Calculated properties

Ta<sub>3</sub>Al<sub>2</sub>C (100) (P4<sub>1</sub>32)/CaO (100) (Fm-3m) interface | r²SCAN+rVV10 (remark: this method failed a lab check: work of separation) | work of separation 1.47 J/m²
Al<sub>5</sub>C<sub>3</sub>N (0001) (P6<sub>3</sub>/mmc)/GaSe (0001) (P-6m2) interface | r²SCAN+rVV10 | work of separation 0.317 J/m² | d<sub>min</sub> (film–substrate) 3.28 angstrom | interface dipole potential -0.0496 eV
Cs (110) (Im-3m)/RuAl (110) (Pm-3m) interface | r²SCAN+rVV10 | work of separation 1.11 J/m² | d<sub>min</sub> (film–substrate) 2.99 angstrom | V<sub>CPD</sub> -2.65 eV
NdAlO<sub>3</sub> (10-14) (R-3c)/SrTiO<sub>3</sub> (110) (Pm-3m) interface | r²SCAN+rVV10 | work of separation 3.27 J/m² | d<sub>min</sub> (film–substrate) 1.90 angstrom | interface dipole potential 0.366 eV
Zr<sub>3</sub>AlN (021) (Cmcm)/TiC (100) (Fm-3m) interface | r²SCAN+rVV10 | work of separation 3.46 J/m² | d<sub>min</sub> (film–substrate) 2.04 angstrom | V<sub>CPD</sub> -0.541 eV
I41/a SrZnF4(001) on Pm-3m Sr3BiN(100) | r²SCAN+rVV10 | work of separation 1.29 J/m² | d<sub>min</sub> (film–substrate) 1.84 angstrom | interface dipole potential 0.267 eV
SrMg<sub>2</sub>Sb<sub>2</sub> (0001) (P-3m1)/SrP (10-10) (P-62m) interface | r²SCAN+rVV10 | work of separation 1.06 J/m² | d<sub>min</sub> (film–substrate) 2.52 angstrom | interface dipole potential 0.478 eV
GaO<sub>2</sub>H (100) (Pnma)/PbSe (100) (Fm-3m) interface | r²SCAN+rVV10 | work of separation 0.474 J/m² | d<sub>min</sub> (film–substrate) 2.75 angstrom | interface dipole potential -0.0557 eV
PtSe<sub>2</sub> (0001) (P-3m1)/Sb<sub>2</sub>Te<sub>2</sub>Se (0001) (R-3m) interface | r²SCAN+rVV10 (remark: this method failed a lab check: work of separation) | work of separation 0.275 J/m²
ZnPdF<sub>6</sub> (01-12) (R-3)/FeSe<sub>2</sub> (010) (Pnnm) interface | r²SCAN+rVV10 | work of separation 0.959 J/m² | d<sub>min</sub> (film–substrate) 1.86 angstrom | interface dipole potential 2.96 eV
BaO (100) (Fm-3m)/PtP<sub>2</sub> (100) (Pa-3) interface | r²SCAN+rVV10 | work of separation 1.08 J/m² | d<sub>min</sub> (film–substrate) 1.65 angstrom | interface dipole potential -4.17 eV
C (0001) (P6<sub>3</sub>/mmc)/Sr<sub>4</sub>P<sub>2</sub>O (001) (I4/mmm) interface, coincidence cell 3 | r²SCAN+rVV10 (remark: this method failed a lab check: work of separation) | work of separation 0.435 J/m²
CdTe (110) (F-43m)/NaF (100) (Fm-3m) interface, coincidence cell 2 | r²SCAN+rVV10 | work of separation 0.158 J/m² | d<sub>min</sub> (film–substrate) 2.38 angstrom | interface dipole potential 1.36 eV
Cu<sub>6</sub>Sn<sub>5</sub> (001) (C2/c)/ZrO<sub>2</sub> (100) (P4<sub>2</sub>/nmc) interface | r²SCAN+rVV10 (remark: this method failed a lab check: work of separation) | work of separation 1.12 J/m²
Er (10-10) (P6<sub>3</sub>/mmc)/Ba<sub>2</sub>ZrS<sub>4</sub> (001) (I4/mmm) interface, coincidence cell 2 | r²SCAN+rVV10 (remark: this method failed a lab check: work of separation) | work of separation 1.34 J/m²
I-42d AgAlTe2(101) on I4/mcm TlInTe2(100) | r²SCAN+rVV10 | work of separation 0.364 J/m² | d<sub>min</sub> (film–substrate) 2.81 angstrom | interface dipole potential 0.0271 eV